Relaxed structures from a DFT study of Sn on C's site at the 30° Shockley partial in C (Fd-3m)

They can include metastable forms and reference structures, such as a clean host or a free molecule. Learned potentials proposed many of the starting structures, and made any amorphous part.

The defect in the dipole's cell (C575Sn, charge +1, net moment 1 μB), relaxed in r2SCAN:
576
Lattice="13.4648 -12.3769 0.6472 12.7765 12.3769 -0.4994 0 0 10.0687" pbc="T T T"
C 7.867 5.894 -0.171
C 10.814 3.849 -0.056
C 16.618 4.387 -0.079
C 12.26 5.908 -0.052
C 16.61 5.917 -0.088
C 9.337 6.419 -0.104
C 18.055 6.433 -0.13
C 9.36 7.973 -0.08
C 9.402 1.778 -0.025
C 13.771 1.803 0.008
C 10.847 2.307 -0.018
C 15.205 2.326 -0.016
C 15.178 3.864 -0.047
C 12.268 4.367 -0.045
C 13.714 6.422 -0.048
C 13.725 7.961 -0.032
C 10.835 8.484 -0.034
C 15.174 8.471 -0.042
C 10.891 10.03 0.021
C 15.2 10.01 -0.005
C 12.351 10.546 0.039
C 8.115 -0.295 0.132
C 12.392 -0.261 0.081
C 9.507 0.235 0.075
C 8.141 -1.855 0.205
C 18.36 -4.436 0.312
C 6.736 -3.942 0.311
C 6.735 -2.456 0.302
C 5.281 -4.428 0.374
C 19.849 -4.117 0.409
C 3.855 -1.861 0.469
C 3.888 -0.284 0.561
C 2.508 0.249 0.626
C 21.721 -1.656 0.715
C 2.629 1.812 0.744
C 25.892 -0.262 0.769
C 24.476 0.272 0.808
C 4.129 2.31 0.806
C 21.611 -0.164 0.913
C 4.158 3.853 0.865
C 21.674 2.396 0.997
C 21.683 3.917 1.009
C 5.642 4.343 0.981
C 20.235 1.907 1.118
C 8.611 3.832 1.142
C 18.787 4.414 1.108
C 18.782 5.933 1.105
C 7.139 6.396 1.073
C 6.027 -0.439 1.201
C 7.183 1.74 1.155
C 15.942 1.818 1.244
C 8.64 2.288 1.188
C 17.369 2.351 1.199
C 13.002 3.855 1.223
C 17.349 3.885 1.167
C 10.073 4.359 1.181
C 14.448 4.373 1.213
C 10.069 5.906 1.173
C 14.439 5.909 1.205
C 11.532 6.421 1.203
C 15.886 6.424 1.185
C 11.55 7.966 1.225
C 15.892 7.955 1.195
C 13.011 8.479 1.24
C 14.568 -0.253 1.328
C 18.872 -0.169 1.334
C 11.654 0.251 1.331
C 15.995 0.276 1.3
C 11.591 1.794 1.265
C 13.033 2.314 1.256
C 13.052 10.023 1.285
C 14.503 10.537 1.283
C 11.755 -10.536 1.388
C 13.21 -10.026 1.389
C 13.24 -8.484 1.431
C 14.7 -7.977 1.447
C 11.785 -4.375 1.449
C 13.23 -3.859 1.438
C 13.191 -2.318 1.403
C 10.284 -1.817 1.416
C 14.628 -1.797 1.394
C 10.225 -0.274 1.358
C 7.347 0.199 1.351
C 10.352 -7.955 1.471
C 10.353 -6.425 1.48
C 14.708 -6.433 1.465
C 11.8 -5.912 1.459
C 16.17 -5.928 1.495
C 16.16 -4.376 1.484
C 8.885 -3.883 1.495
C 17.624 -3.866 1.53
C 8.859 -2.346 1.463
C 17.555 -2.297 1.496
C 6.01 -1.911 1.55
C 20.227 0.435 1.489
C 19.115 -6.478 1.627
C 7.456 -5.935 1.559
C 7.45 -4.416 1.555
C 20.607 -4.441 1.709
C 4.559 -3.916 1.657
C 4.575 -2.394 1.673
C 18.887 -1.652 1.742
C 22.104 -3.88 1.813
C 4.739 0.21 1.795
C 22.223 -2.314 1.921
C 1.79 -0.272 1.868
C 0.374 0.26 1.906
C 23.684 -1.821 1.973
C 23.769 -0.243 2.063
C 22.395 0.321 2.132
C 4.865 1.76 2.06
C 22.405 1.877 2.21
C 6.386 2.24 2.306
C 6.386 3.812 2.29
C 20.96 4.429 2.292
C 19.503 2.458 2.364
C 19.503 3.943 2.353
C 7.864 4.337 2.366
C 16.62 4.387 2.438
C 7.866 5.89 2.354
C 16.612 5.918 2.429
C 9.336 6.42 2.416
C 18.057 6.433 2.387
C 9.353 7.976 2.438
C 9.393 1.777 2.496
C 13.773 1.803 2.525
C 18.086 1.874 2.463
C 10.844 2.305 2.501
C 15.208 2.325 2.501
C 10.813 3.848 2.462
C 15.18 3.864 2.47
C 12.267 4.366 2.473
C 12.26 5.908 2.466
C 13.714 6.422 2.469
C 13.727 7.963 2.486
C 10.833 8.484 2.489
C 15.18 8.474 2.475
C 15.213 10.015 2.511
C 13.917 -10.55 2.634
C 12.399 -0.261 2.597
C 16.713 -0.231 2.586
C 9.467 0.237 2.605
C 13.829 0.26 2.577
C 18.1 0.329 2.551
C 10.898 10.032 2.555
C 12.352 10.546 2.571
C 11.059 -10.002 2.678
C 15.388 -10.037 2.657
C 11.075 -8.468 2.711
C 15.423 -8.495 2.707
C 12.523 -7.963 2.7
C 12.527 -6.425 2.714
C 13.979 -5.915 2.717
C 9.616 -4.386 2.741
C 13.964 -4.374 2.707
C 11.054 -3.865 2.708
C 15.414 -3.86 2.72
C 11.02 -2.326 2.675
C 15.361 -2.314 2.685
C 8.118 -1.837 2.726
C 12.453 -1.805 2.651
C 16.784 -1.785 2.704
C 8.024 -0.303 2.66
C 16.897 -7.995 2.756
C 8.183 -6.434 2.794
C 16.907 -6.443 2.774
C 9.627 -5.916 2.751
C 18.38 -5.937 2.842
C 18.376 -4.371 2.825
C 6.717 -3.899 2.832
C 6.702 -2.355 2.823
C 5.279 -4.419 2.891
C 19.855 -3.85 2.895
C 19.854 -2.262 2.893
C 3.89 -1.86 2.984
C 21.431 -1.762 3.128
C 3.993 -0.303 3.066
C 2.556 0.245 3.126
C 20.276 0.437 3.179
C 25.884 -0.26 3.302
C 21.6 -0.207 3.334
C 24.468 0.275 3.341
C 2.642 1.809 3.255
C 4.135 2.305 3.318
C 4.163 3.856 3.379
C 20.258 1.911 3.54
C 21.682 2.407 3.496
C 21.687 3.923 3.523
C 5.645 4.35 3.495
C 18.786 4.418 3.635
C 18.782 5.935 3.629
C 7.124 6.435 3.565
C 7.161 1.732 3.682
C 8.633 2.281 3.708
C 17.366 2.357 3.724
C 8.606 3.829 3.66
C 13.002 3.855 3.74
C 17.347 3.889 3.691
C 10.071 4.358 3.699
C 14.447 4.373 3.729
C 10.067 5.907 3.69
C 14.439 5.909 3.721
C 11.532 6.421 3.721
C 15.885 6.424 3.701
C 11.548 7.964 3.742
C 15.891 7.954 3.714
C 18.964 -0.19 3.77
C 11.656 0.251 3.839
C 15.988 0.274 3.829
C 11.592 1.794 3.779
C 15.939 1.82 3.767
C 13.032 2.315 3.771
C 13.011 8.478 3.757
C 13.055 10.022 3.802
C 14.508 10.537 3.799
C 11.755 -10.535 3.912
C 13.21 -10.024 3.91
C 13.24 -8.482 3.949
C 13.186 -2.318 3.923
C 10.285 -1.817 3.927
C 14.62 -1.798 3.917
C 10.231 -0.273 3.865
C 14.562 -0.253 3.853
C 7.27 0.198 3.936
C 10.354 -7.952 3.988
C 14.701 -7.974 3.965
C 10.354 -6.423 3.998
C 14.71 -6.43 3.982
C 11.799 -5.912 3.977
C 16.173 -5.921 4.012
C 11.784 -4.375 3.967
C 16.162 -4.371 4
C 8.886 -3.883 4.006
C 13.227 -3.86 3.956
C 17.627 -3.85 4.04
C 8.86 -2.346 3.974
C 17.59 -2.296 3.991
C 19.074 -1.74 4.036
C 19.118 -6.46 4.137
C 7.456 -5.934 4.069
C 7.45 -4.416 4.062
C 20.597 -4.369 4.205
C 4.555 -3.919 4.179
C 4.566 -2.401 4.209
C 5.985 -1.907 4.16
C 22.081 -3.867 4.326
C 22.118 -2.311 4.394
C 1.802 -0.272 4.375
C 4.66 0.217 4.378
C 0.384 0.26 4.413
C 23.62 -1.812 4.458
C 5.971 -0.436 4.525
C 23.703 -0.246 4.584
C 22.261 0.305 4.643
C 4.844 1.771 4.589
C 22.359 1.862 4.721
C 6.378 2.254 4.824
C 6.382 3.821 4.805
C 20.961 4.421 4.808
C 19.535 2.358 4.873
C 19.521 3.901 4.865
C 7.859 4.347 4.875
C 7.858 5.912 4.859
C 16.609 5.919 4.946
C 9.331 6.427 4.928
C 18.055 6.435 4.904
C 9.344 7.982 4.949
C 18.204 0.311 5.03
C 9.402 1.777 5.009
C 13.768 1.804 5.041
C 18.112 1.846 4.966
C 10.847 2.307 5.016
C 15.202 2.328 5.017
C 10.814 3.849 4.978
C 15.177 3.866 4.986
C 12.267 4.366 4.99
C 16.616 4.393 4.954
C 12.26 5.907 4.983
C 13.714 6.421 4.986
C 13.726 7.96 5.002
C 10.823 8.486 4.999
C 15.175 8.471 4.992
C 15.203 10.01 5.03
C 13.922 -10.549 5.148
C 12.389 -0.261 5.114
C 16.757 -0.238 5.083
C 9.507 0.234 5.109
C 13.818 0.26 5.093
C 10.867 10.032 5.051
C 12.342 10.547 5.073
C 11.04 -10.015 5.195
C 15.392 -10.038 5.172
C 11.066 -8.474 5.228
C 15.425 -8.494 5.222
C 12.519 -7.967 5.218
C 12.525 -6.427 5.231
C 13.979 -5.916 5.234
C 13.964 -4.373 5.223
C 11.05 -3.865 5.225
C 15.416 -3.858 5.233
C 11.015 -2.325 5.192
C 15.374 -2.312 5.19
C 8.141 -1.855 5.239
C 12.445 -1.805 5.168
C 16.824 -1.785 5.193
C 8.116 -0.295 5.167
C 16.899 -7.994 5.271
C 8.181 -6.433 5.311
C 16.909 -6.44 5.289
C 9.625 -5.917 5.269
C 9.612 -4.385 5.258
C 18.375 -4.365 5.336
C 6.736 -3.941 5.345
C 6.735 -2.456 5.337
C 18.38 -5.931 5.356
C 5.281 -4.427 5.408
C 19.851 -3.833 5.406
C 19.849 -2.252 5.372
C 3.857 -1.861 5.504
C 21.381 -1.766 5.643
C 3.889 -0.283 5.596
C 2.509 0.25 5.66
C 25.885 -0.261 5.803
C 24.465 0.27 5.841
C 2.631 1.814 5.778
C 4.13 2.313 5.839
C 21.507 -0.213 5.909
C 4.16 3.859 5.898
C 21.668 2.394 6.028
C 21.682 3.917 6.043
C 5.643 4.351 6.011
C 20.23 1.913 6.144
C 18.785 4.418 6.141
C 18.782 5.935 6.139
C 7.121 6.435 6.078
C 6.027 -0.439 6.236
C 7.183 1.74 6.188
C 8.64 2.287 6.219
C 17.364 2.362 6.222
C 8.61 3.832 6.171
C 17.345 3.891 6.197
C 10.072 4.36 6.213
C 14.447 4.373 6.247
C 10.067 5.909 6.203
C 14.439 5.91 6.239
C 11.531 6.422 6.235
C 15.886 6.425 6.219
C 15.892 7.955 6.23
C 18.88 -0.188 6.324
C 15.988 0.277 6.325
C 11.59 1.794 6.299
C 15.938 1.821 6.272
C 13.032 2.315 6.29
C 13.002 3.855 6.257
C 11.546 7.966 6.254
C 13.009 8.479 6.271
C 13.051 10.023 6.313
C 14.503 10.537 6.314
C 11.752 -10.539 6.423
C 13.209 -10.026 6.423
C 13.184 -2.317 6.433
C 14.617 -1.799 6.42
C 10.224 -0.274 6.393
C 14.561 -0.252 6.355
C 7.347 0.199 6.385
C 11.652 0.251 6.365
C 13.239 -8.484 6.465
C 10.35 -7.956 6.506
C 14.701 -7.976 6.481
C 10.352 -6.425 6.514
C 14.709 -6.432 6.498
C 11.798 -5.913 6.494
C 16.172 -5.923 6.527
C 11.783 -4.376 6.483
C 16.158 -4.374 6.513
C 8.885 -3.882 6.529
C 13.226 -3.86 6.471
C 17.618 -3.852 6.548
C 8.859 -2.346 6.497
C 17.573 -2.3 6.487
C 10.283 -1.817 6.45
C 19.039 -1.746 6.488
C 20.21 0.44 6.49
C 7.456 -5.933 6.593
C 7.45 -4.415 6.59
C 6.011 -1.91 6.585
C 19.116 -6.459 6.651
C 20.593 -4.369 6.718
C 4.56 -3.916 6.692
C 4.576 -2.394 6.707
C 22.079 -3.87 6.843
C 4.74 0.211 6.829
C 22.118 -2.321 6.9
C 1.79 -0.271 6.9
C 0.372 0.26 6.937
C 23.627 -1.818 6.962
C 23.743 -0.252 7.081
C 22.357 0.282 7.144
C 4.865 1.761 7.093
C 22.39 1.86 7.233
C 6.385 2.24 7.337
C 6.385 3.813 7.318
C 20.958 4.429 7.325
C 19.498 2.46 7.389
C 19.501 3.944 7.385
C 7.863 4.337 7.385
C 7.865 5.889 7.365
C 9.334 6.421 7.444
C 18.057 6.433 7.422
C 18.084 0.344 7.519
C 9.393 1.777 7.529
C 18.078 1.878 7.469
C 10.844 2.305 7.534
C 15.207 2.326 7.533
C 10.812 3.848 7.495
C 15.179 3.864 7.504
C 12.267 4.366 7.507
C 16.62 4.388 7.472
C 12.259 5.908 7.499
C 16.611 5.918 7.464
C 13.714 6.422 7.503
C 9.35 7.979 7.466
C 13.727 7.963 7.518
C 10.83 8.485 7.514
C 15.18 8.474 7.508
C 15.213 10.015 7.543
C 12.398 -0.26 7.631
C 16.7 -0.225 7.598
C 9.467 0.237 7.64
C 13.827 0.26 7.609
C 13.772 1.803 7.558
C 10.889 10.031 7.556
C 12.348 10.546 7.584
C 13.916 -10.55 7.667
C 11.05 -10.011 7.708
C 15.387 -10.037 7.69
C 11.07 -8.473 7.743
C 15.422 -8.495 7.74
C 12.52 -7.966 7.734
C 12.525 -6.427 7.748
C 13.962 -4.375 7.74
C 11.053 -3.865 7.743
C 15.411 -3.859 7.747
C 11.02 -2.326 7.709
C 15.351 -2.312 7.691
C 12.452 -1.805 7.684
C 16.77 -1.784 7.682
C 8.024 -0.303 7.695
C 16.896 -7.995 7.788
C 8.183 -6.434 7.828
C 16.905 -6.443 7.805
C 9.627 -5.917 7.786
C 13.978 -5.917 7.75
C 9.615 -4.386 7.775
C 18.367 -4.372 7.848
C 19.801 -2.249 7.813
C 8.118 -1.837 7.761
C 18.376 -5.936 7.87
C 5.279 -4.419 7.926
C 6.717 -3.899 7.867
C 19.835 -3.844 7.913
C 6.702 -2.355 7.858
C 3.89 -1.86 8.017
C 21.415 -1.762 8.147
C 3.993 -0.303 8.1
C 2.555 0.244 8.159
C 20.254 0.438 8.187
C 25.88 -0.261 8.326
C 2.641 1.807 8.289
C 21.576 -0.215 8.366
C 24.461 0.273 8.364
C 4.134 2.303 8.351
C 4.16 3.85 8.411
C 21.676 2.402 8.524
C 5.642 4.343 8.525
C 20.25 1.906 8.567
C 21.685 3.92 8.553
C 7.136 6.396 8.576
C 18.891 -0.141 8.705
C 7.161 1.733 8.716
C 8.632 2.282 8.74
C 17.366 2.353 8.749
C 8.607 3.83 8.691
C 17.347 3.886 8.724
C 10.071 4.357 8.731
C 18.786 4.415 8.67
C 10.067 5.906 8.722
C 18.782 5.934 8.664
C 15.885 6.423 8.736
C 15.89 7.953 8.748
C 18.862 -1.62 8.782
C 11.593 1.794 8.814
C 15.939 1.819 8.798
C 13.033 2.314 8.806
C 13.002 3.855 8.774
C 14.448 4.372 8.764
C 14.439 5.909 8.756
C 11.532 6.421 8.753
C 11.549 7.966 8.772
C 13.011 8.478 8.787
C 13.052 10.022 8.828
C 14.505 10.537 8.829
C 11.752 -10.537 8.941
C 13.208 -10.026 8.942
C 14.625 -1.797 8.942
C 10.231 -0.272 8.9
C 14.562 -0.252 8.884
C 11.657 0.251 8.874
C 15.985 0.276 8.853
C 13.238 -8.484 8.982
C 10.352 -7.955 9.021
C 14.699 -7.977 8.998
C 10.353 -6.424 9.031
C 14.708 -6.432 9.015
C 11.799 -5.912 9.011
C 16.17 -5.926 9.044
C 11.785 -4.375 9.001
C 16.159 -4.373 9.031
C 8.886 -3.883 9.04
C 13.229 -3.86 8.99
C 8.861 -2.346 9.009
C 13.189 -2.317 8.955
C 17.519 -2.275 8.953
C 10.286 -1.817 8.962
C 7.27 0.198 8.97
C 7.456 -5.935 9.103
C 7.45 -4.416 9.097
C 17.621 -3.853 9.059
C 19.113 -6.475 9.164
C 20.608 -4.444 9.231
C 4.555 -3.92 9.214
C 4.565 -2.401 9.243
C 5.985 -1.907 9.195
C 22.101 -3.882 9.369
C 22.211 -2.305 9.426
C 1.801 -0.273 9.406
C 4.66 0.216 9.412
C 0.382 0.258 9.443
C 23.668 -1.813 9.464
C 5.971 -0.436 9.559
C 23.718 -0.241 9.607
C 4.843 1.77 9.623
C 22.279 0.323 9.673
C 22.363 1.87 9.748
C 6.382 3.817 9.84
C 20.961 4.418 9.842
C 6.378 2.252 9.859
C 19.536 2.348 9.908
C 19.521 3.896 9.9
C 7.862 4.34 9.911
C 18.11 1.842 10.001
C 16.749 -0.233 10.118
C 13.823 0.259 10.129
C 18.184 0.314 10.055
C 13.919 -10.552 10.181
C 11.042 -10.011 10.226
C 15.388 -10.042 10.205
C 11.018 -2.325 10.227
C 15.376 -2.31 10.226
C 12.45 -1.805 10.203
C 16.815 -1.773 10.218
C 11.068 -8.473 10.261
C 15.421 -8.502 10.255
C 12.52 -7.966 10.251
C 16.89 -8.007 10.304
C 16.896 -6.464 10.322
C 8.181 -6.435 10.345
C 12.526 -6.426 10.265
C 9.626 -5.918 10.303
C 13.98 -5.915 10.268
C 9.613 -4.386 10.293
C 13.967 -4.373 10.258
C 11.052 -3.865 10.26
C 15.421 -3.857 10.269
Sn 19.945 -2.188 10.276
C 18.351 -5.973 10.39
